SnCu3Ca2 (R-3m); PBEsol; resistivity times mean free path, ρλ (in the basal plane) 16.31 10⁻¹⁶ Ω m²; resistivity times mean free path, ρλ (along c) 10.94 10⁻¹⁶ Ω m²; Poisson's ratio (Hill average) 0.283; longitudinal speed of sound in a polycrystal 4.505 km/s; transverse speed of sound in a polycrystal 2.478 km/s; elastic Debye temperature 309.7 K
Li6SbAs (P-3m1), 2 + 2 superlattice; PBEsol; hole mass (harmonic mean over directions) 0.425 m_e; shear modulus (Hill average) 26.65 GPa; Young's modulus (Hill average) 62.79 GPa; Poisson's ratio (Hill average) 0.178; longitudinal speed of sound in a polycrystal 4.910 km/s; transverse speed of sound in a polycrystal 3.072 km/s